| Compound | Symmetry | Theory | E$_f$ [eV per atom] |
|---|---|---|---|
| Pr-Co-Al compound Pr$_2$Co$_3$Al$_9$ | Cmcm | r2SCAN | -0.47 |
| PaRuGe | Cmcm | r2SCAN | -0.65 |
| Ba$_2$Bi$_2$TiNb$_2$O$_{12}$ | Fmm2 | HSE06 | -2.54 |
| hafnium tantalum oxide (Hf$_2$Ta$_2$O$_9$) | P2/m | r2SCAN | -3.39 |
| Tl$_3$AsS$_3$ | R3m | r2SCAN+rVV10 | -0.39 |
| calcite-type aluminum orthoborate | - | r2SCAN+rVV10 | -3.02 |
| scandium zirconium nitride (Sc$_{20}$Zr$_7$N$_{26}$) | R3m | PBEsol | -2.05 |
| CuIn7Se10 | P1 | r2SCAN | -0.62 |
| Ta-Mn compound TaMn | Pm$\bar{3}$m | PBEsol | -0.24 |
| potassium sodium aluminum phosphide (K$_4$NaAlP$_2$) | Ibam | r2SCAN | -0.48 |
| HfBeSi | P-6m2 | r2SCAN+rVV10 | -0.70 |
| titanium cadmium carbide (Ti$_2$CdC) | P6$_3$/mmc | PBEsol | -0.60 |